Q: What does vdW-DF-cx give for Au3Si in Pm-3m?
A: The calculated electronic band gap is 0.00 eV.

Task: estimate the DFT-PBEsol result for Ru7PdSi4 in I-42m.
Answer: theoretical density 8.857 g/cm3, mean nearest-neighbour distance 2.402 Å, cell parameter a 5.580 Å, c lattice constant 11.15 Å and mean first-shell distance ⟨R⟩ for the Ru site 2.625 Å

Task: estimate the DFT-HSE06 result for CuIrTi in Cmcm.
Answer: lowest Γ-point phonon frequency excluding acoustic modes (imaginary reported as negative) 48.28 cm-1

Q: What does r2SCAN+D3(BJ)-ATM give for Al4InSbAs4 in Imm2 (+1% (001) biaxial strain)?
A: The direction-averaged optical dielectric constant is 9.414 and the zero-frequency electronic refractive index (directional average) is 3.068.

Q: What does DFT-r2SCAN give for AlGa2P2Sb in P3m1 (1.5 GPa)?
A: The calculated lowest direct band-gap energy E_dir is 0.194 eV.

Task: estimate the DFT-PBEsol result for ReRbCl6 in R-3 (-1% (10-10) biaxial strain).
Answer: magnetization M 0.25 Bohr magnetons per atom

Q: What does TASK give for AlBiPAs in Cc?
A: The directionally averaged hole effective mass (harmonic mean) is 0.326 m_e.

Q: What does DFT-HSE06 give for BAlAs2 in Pmm2?
A: The calculated electronic band gap is 0.79 eV.

Task: estimate the DFT-HSE06 result for AlIn3S2Se4 in Cm (on the lattice of AlGa3S2Se4).
Answer: calculated electronic band gap 2.26 eV

Q: What does DFT-HSE06 give for AgSrI2Br in C2?
A: The bulk modulus is 20 GPa.

Q: What does DFT-HSE06 give for Ni3RuGe2 in P4mm (remark: doubtful: it includes the strain energy of another functional's geometry)?
A: The heat of formation is -0.25 eV/atom.

Q: What does DFT-PBEsol give for W2MnRu in Fm-3m?
A: The heat of formation is 0.26 eV/atom.

Task: estimate the DFT-PBEsol result for SnGe6C in P3m1.
Answer: lowest Γ-point phonon frequency excluding acoustic modes (imaginary reported as negative) 39.89 cm-1

Q: What does DFT-HSE06 give for Ag2PdTi in Pmmn?
A: The density of states within about 0.2 eV of the Fermi energy is 0.532 states/eV per atom.

Q: What does DFT-HSE06 give for YIr in P63/mmc (on the lattice of LaIr) (remark: doubtful)?
A: The density of states within about 0.2 eV of the Fermi energy is 0.475 states/eV per atom.

Q: What does SCAN0 give for NaBaBi in F-43m?
A: The calculated electronic band gap is 1.97 eV.